Computed values

rev-vdW-DF2 predicts that the ZrSi2(021) slab with one As atom substituted at the Zr site 4.3 Å below its Si-terminated surface (axes c < a < b) has a height of the arsenic atom over the uppermost atoms of the pristine surface of -3.95 Å, an As offset from the lattice site of 0.74 Å, an As–Si NN distance of 2.40 Å, a partial charge on As from Bader analysis of -0.39 e and a maximum host-atom displacement of 0.29 Å.
rev-vdW-DF2 gives the As_Si defect 1.9 Å beneath the Co/Si-terminated (110) surface of CoSi2 a height of the arsenic atom over the uppermost atoms of the pristine surface of -1.83 Å, an As offset from the lattice site of 0.05 Å, an As–Co NN distance of 2.29 Å, an As–Si NN distance of 2.70 Å, a partial charge on As from Bader analysis of -0.06 e and a maximum host-atom displacement of 0.17 Å.